Simulation summary

CsBaTeF in P4/nmm; LMBJ; electron band mass 0.79 mₑ
Ba2CuO2F in R-3m; DFT (PBEsol) (remark: doubtful); electron band mass 1.25 mₑ
carbon dioxide in P6_222; DFT (LDA); electron band mass 1.25 mₑ
CTe2 in P42/mnm; rVV10 (remark: doubtful); electron band mass 0.53 mₑ
Ge4SSe3 in Pm, ε_[010] = +1%, uniaxial; mBJ; electron band mass 0.29 mₑ
Si3CO8 in C2; hybrid DFT (HSE06); electron band mass 0.58 mₑ
C12H10P2Te2 in P1, under an applied pressure of 6 GPa; rVV10 (remark: doubtful: the gap is so narrow that the bands may be inverted); electron band mass 2.07 mₑ
Au2WS4 in I-42m; rev-vdW-DF2; electron band mass 0.46 mₑ
C10H4Br2N4S4 in P2_1/c; HISS; electron band mass 1.47 mₑ
RbK4CuAs2 in R-3m; HLE16; electron band mass 0.28 mₑ
Cs2AgRhCl6 in Fm-3m, cell parameters taken from Rb2AgRhCl6; SCAN; electron band mass 0.44 mₑ
Sr3AsClBr2 in P4/mmm, biaxial ε_∥ = -1%, (001) plane; DFT (PBEsol); electron band mass 0.37 mₑ
rhombohedral molybdenum disulfide, strained +2.25% in shear between [11-20] and [0001]; r2SCAN+D3(BJ) (remark: doubtful); electron band mass 0.67 mₑ; vs measured: MoS2 (P63/mmc): electron mass 0.85 m_e (approximate, electron-doped surface layer, density of order 1e13 cm-2, ARPES)
C14H12N2Se4 in P-1, under an applied pressure of 2 GPa; HSE06+D3; electron band mass 0.89 mₑ
Na2Pt4SeS5 in Cm; DFT (PBEsol); electron band mass 0.38 mₑ
ZnAs2Te in R3m, biaxially strained by +1% in the (0001) plane, cell otherwise fixed; HSE06+D3 (remark: doubtful); electron band mass 0.23 mₑ
Lu2InGaC2O2 in P3m1; DFT (PBEsol); electron band mass 0.27 mₑ
PbMgSSe in R-3m; DFT (r2SCAN); electron band mass 0.36 mₑ
chalcopyrite copper aluminum diselenide in I-42d, biaxial ε_∥ = -1.5%, (100) plane; MS-B86bl; electron band mass 0.14 mₑ
LiCu7O4 in C2/m; DFT (PBEsol); electron band mass 4.83 mₑ
Cs2SrBe2F8 in R-3m; DFT (r2SCAN); electron band mass 0.52 mₑ
potassium ytterbium diselenide in P6_3/mmc; hybrid DFT (HSE06); electron band mass 0.50 mₑ
LuBiC3N6 in R3, biaxially strained by +2% in the (0001) plane, cell otherwise fixed; LAK (remark: doubtful); electron band mass 1.25 mₑ
C7F5N in Pc; DFT (LDA) (remark: doubtful); electron band mass 9.24 mₑ